Simulation summary

* alpha-GaN, S–Li complex (S$_\text{N}$–Li$_\text{Ga}$), charge 0, spin 1/2, about Cs symmetry, nucleus: Ga with 4 N at 1.93 to 1.94 Å, 1.94 Å from the atom with the most spin, mean of 2 alike: HSE06 (remark: the isotropic part lacks core polarization) principal ⁶⁹Ga hyperfine value (smallest in size) -100 MHz, principal ⁶⁹Ga hyperfine value (middle in size) -101 MHz, principal ⁶⁹Ga hyperfine value (largest in size) -103 MHz
* substitutional Sc (Si site, 4.2 Å deep) in Si-terminated RhSi(011) (MnP prototype), lattice constants ordered b < a < c: RPBE on rescaled rev-vdW-DF2 geometries (remark: the same calculation in rev-vdW-DF2 missed its lab check on pure metals) substitution energy (Sc taken from solid Sc, Si returned to solid Si) 1.06 eV
* low-quartz SiO$_{2}$ (0001) surface covered with geminal silanols at 9.7 OH groups per nm², etch step (*O)SiF3 + CH3F(g) → *OCH3 + SiF4(g) (CH3F breaking the last Si-O back bond; once the site has reacted with 1 HF), computational cell spanning 1.44 nm² in the surface plane: r2SCAN+rVV10 (remark: not checked against measurements; other bonds change too) reaction energy (from the separated reactants to the separated products) 0.37 eV, reaction energy (from the separated reactants to the adsorbed products, before desorption) 0.07 eV
* outward diffusion of O at the Si-terminated NbSi2(10-12) surface, 1.0 O atoms/nm², from its most stable site 2.15 to 4.3 Å deep to that up to 2.15 Å deep: RPBE on rescaled rev-vdW-DF2 geometries (remark: not checked against measurements; a lower route may have been missed; not the effective barrier, as the route passes a lower minimum that would trap the atom) energy of the saddle point relative to the starting site (without zero-point energy) 0.60 eV
* gas-phase ligand exchange Sc(Me-amd)3 + BH3 → ScH(Me-amd)2 + BH2N(C(CH3)(NCH3))(CH3), Me-amd: N,N'-dimethylacetamidinate: PBE0-D3(BJ)//ωB97X-D3(BJ) (remark: not checked against measurements; a lower saddle may exist) transition-state enthalpy at 298 K (relative to the separated reactants, singlet path, step 2 of 2) 2.5 kJ/mol
* planar-constrained hexagonal h-AlN with 4.17% of the cations replaced by In and 4.17% by Gd, fully relaxed Al$_{44}$In$_{2}$Gd$_{2}$N$_{48}$ supercell, one special quasi-random structure: LDA (remark: not checked against measurements) energy relative to the wurtzite phase 210.1 meV per formula unit
* amorphous Al2O3 on amorphous InGa3Zn2O8, added N atom (bonded to 1 H at 1.02 Å, 1 Ga at 1.88 Å, 1 Zn at 1.96 Å and 1 Al at 2.01 Å; 0.5 Å into the amorphous InGa3Zn2O8 from the interface) at N on O's site with added H (charge 0; 1.0 Å into the amorphous InGa3Zn2O8 from the interface) in a stack: PBEsol ΔSCF on HSE06 geometries (remark: atoms' shifts narrowly missed their lab check; one small model of the interface) core-level N 1s binding energy (from the valence band maximum of amorphous InGa3Zn2O8, calibrated to one measured line) 395.98 eV
* an intermediate of the gas-phase ligand exchange Ir(acac)(CO)2 + GeH4 → IrH(CO)2 + GeH3OC(CH3)(CHC(CH3)(O)), singlet, whose only reacting bonds are the old Ir-O and the new Ir-H, off the path; acac: acetylacetonate: r2SCAN-D4//ωB97X-D3(BJ) (remark: not checked against measurements) enthalpy at 298 K relative to the separated reactants -30.4 kJ/mol